DFT results

Calculations on Au₂CuGa [P4/mmm] with mBEEF yield a formation enthalpy of -0.17 eV atom⁻¹.
With LDA, we obtain for a freestanding sheet of Na₃Ga₃Se₄Te₂ (remark: doubtful) a work function Φ of 5.50 eV.
With PBEsol, we obtain for V₄FeZn [P4/mmm] a formation enthalpy of -0.01 eV atom⁻¹.
With r2SCAN, we obtain for La₂Cu₂S₅ [P4₂/m] an electronic DOS in a window of about ±0.4 eV centered on the Fermi energy of 0.329 states/eV per atom, a GH of 22.89 GPa, an E_VRH of 62.09 GPa, an elastic stiffness constant C11 of 103.5 GPa, an elastic stiffness constant C12 of 54.99 GPa and an elastic stiffness constant C13 of 47.52 GPa.
Calculations on ZrAg₆Al [P4/mmm] with PBEsol yield a formation enthalpy of -0.04 eV atom⁻¹.
Calculations on SrVAsO6 [P312] with PBEsol yield a calculated Eg (direct) of 1.688 eV.
Calculations on ordered In₀.₂₅Ga₀.₇₅P₀.₂₅Sb₀.₇₅ [Pmm2] with PBEsol yield a cell volume per atom of 27.5 Å^3/atom.
Calculations on Sc₄RhCo₂Hg [R3̄m] with PET-OMat-S (machine-learned potential) (remark: without LO-TO splitting) yield a highest-frequency Γ mode without LO–TO splitting of 253 cm-1.